compound & space group & method & calculated density [g cm⁻³] & E$_{coh}$ [eV atom⁻¹] & DOS at the Fermi level [per eV per atom] \\
\hline
trigonal Lu$_6$Mo$_2$Fe$_9$Al & P-3m1 & r2SCAN & 9.86 & 4.67 & 0.754 \\